We ran PBEsol on Ni2Cu4Pd in P-1 (remark: without LO-TO splitting) and found that its maximum zone-center phonon frequency (no LO-TO splitting) is 260 cm^-1. When ZnCuScMg in F-43m is calculated with PET-MAD-S 1.6 (machine-learned potential), the atomic volume is 16.7 A^3/atom. We ran N12-SX on calcium stannate (CaSnO3) in P4/mbm and found that its computed band gap E_g is 4.06 eV. In the lab, CaSnO3 (orthorhombic perovskite) shows a band gap of 4.4 eV. We ran PBEsol on CdInTlGeTe4 in I222 (constrained to the TlInCdGeSe4 lattice) and found that its bulk elastic modulus is 54 GPa.